DFT results

r2SCAN predicts that an N dangling bond (backed by two Si) with O in place of the N near the interface of Si4O5N2 on Si(001) (4.5 Å into the amorphous Si4O5N2 from interface 2) (remark: one site in one model; not checked against measurements) has a passivation reaction energy (negative if exothermic) exchanging atoms with O2 molecules and N2 molecules (Fermi level at mid-gap of Si) of -4.09 eV.